formula	system	theory	remark	result
amorphous InGaZnO4 quenched at 270 K/ps	Ga atom (bonded to 4 O; 3.49 Å from the defect) at an O vacancy (charge 0; the missing O was bonded to 2 In, 1 Ga and 1 Zn; nearest metals Zn at 1.8 Å, In at 1.9 Å, In at 2.7 Å, Ga at 3.3 Å and Ga at 3.5 Å)	HSE06 on r²SCAN geometries	such values missed their lab check; a learned potential made the glass; includes a lasting rearrangement of the glass	nuclear quadrupole coupling constant C_Q of ⁷¹Ga 22.4 MHz
a-In–Ga–Zn–O with cation ratio In:Ga:Zn = 1:3:2	Ga atom (bonded to 4 O; 3.93 Å from the defect) at interstitial H (charge -1; as H on metal; nearest metals Zn at 1.7 Å, Zn at 2.1 Å, Ga at 2.5 Å, In at 3.2 Å and Zn at 3.4 Å)	r2SCAN meta-GGA	such values missed their lab check; a learned potential made the glass; usually not the lowest form at this charge	nuclear quadrupole coupling constant C_Q of ⁷¹Ga -21.2 MHz; EFG asymmetry parameter η 0.37
a-In–Ga–Zn–O with cation ratio In:Ga:Zn = 1:1:2	Ga atom (bonded to 4 O at 1.85 to 1.90 Å), non-defective cell, melt-quench realization 6	r²SCAN with semicore states	such values missed their lab check; a learned potential made the glass	nuclear quadrupole coupling constant C_Q of ⁷¹Ga 34.8 MHz
amorphous Ga2O3 (a-Ga2O3)	Ga atom (with a share of the trapped electrons; neighbours O at 1.86, 1.93 and 2.11 Å; H at 2.04 Å; nearest metal Ga at 2.44 Å; 1.5 Å from the defect) at an O vacancy holding one H (charge -1; as H on metal; the missing O was bonded to 3 Ga; nearest metals Ga at 1.5 Å, Ga at 1.7 Å, Ga at 2.2 Å, Ga at 2.9 Å and Ga at 3.4 Å)	HSE06 on r²SCAN geometries	such values missed their lab check; a learned potential made the glass; metals trap two of the electrons, and in HSE06 such forms are almost never as stable as charge +1; includes a lasting rearrangement of the glass	nuclear quadrupole coupling constant C_Q of ⁷¹Ga -40.7 MHz; EFG asymmetry parameter η 0.58